DFT results

When an O atom (bonded to 1 In, 1 Ga and 1 Zn; 3.53 Å from the defect) at interstitial H (charge -1; as a hydroxyl; nearest metals Zn at 2.4 Å, Zn at 2.4 Å, In at 2.5 Å, Ga at 2.6 Å and In at 2.6 Å) in a-InGaZnO4 model prepared by cooling at 270 K/ps is calculated with r²SCAN (remark: such values missed their lab check; a learned potential made the glass; metals trap two of the electrons, and in HSE06 such forms are almost never as stable as charge +1; the sign means little, as η is near 1), the ¹⁷O NMR quadrupolar coupling parameter C_Q is 5.52 MHz and the EFG asymmetry parameter η is 0.95.